Simulation summary

DFT (PBEsol) gives CuAuAl2S4 [I-4] (under 2 GPa) a mean electron mass of 0.19 m_e.
DFT (PBEsol) predicts that RbCsSc2S4 [P-6m2] has a mean electron mass of 0.57 m_e.
DFT (r2SCAN) predicts that Mg2GeSn3O6 [Cm] (same cell size and shape as Mg2CdSn3O6) has a mean electron mass of 0.70 m_e.
LMBJ gives beryllium sulfide (BeS) [P-3m1] a mean electron mass of 0.55 m_e.
BLYP+D3(BJ) predicts that Mg3HgZn2S6 [Cm] has a mean electron mass of 0.22 m_e.
HSE06+D3 gives carbon dioxide (CO2) [P42/mnm] (under 2 GPa) a mean electron mass of 0.72 m_e.
DFT (r2SCAN) predicts that MgP2O6 [C2/m] has a mean electron mass of 0.47 m_e.
HSEsol predicts that C10H22MnN4O16P4 [P-1] (at 2.5 GPa) (remark: doubtful) has a mean electron mass of 6.25 m_e.